Computed values

| compound | space group | system | method | remark | result |
|---|---|---|---|---|---|
| L12 Ni3Ge | Pm-3m, no. 221 | ε_[111] = +0.8%, uniaxial | DFT (PBEsol) | doubtful | electronic DOS in a window of about ±0.2 eV centered on the Fermi energy 0.481 states/eV per atom |
| thallium antimony ditelluride (TlSbTe2) | R-3m, no. 166 | - | DFT (PBEsol) | - | second-order elastic constant C44 34.62 GPa; νH 0.249; vL (polycrystal) 2.978 km s⁻¹; isotropic aggregate VS 1.721 km s⁻¹; θD from elastic constants 178.5 K |
| Pt2Al3 | P-3m1, no. 164 | ε_[0001] = +1%, uniaxial | MACE-MPA-0 (machine-learned potential) | - | energy relative to the unstrained structure 0.925 meV/atom; applied uniaxial stress (σ > 0 for tension) 1.819 GPa |
| W3Cu | Pm-3m, no. 221 | - | PET-OMat-S (machine-learned potential) | - | V/N 15.1 Å^3/atom |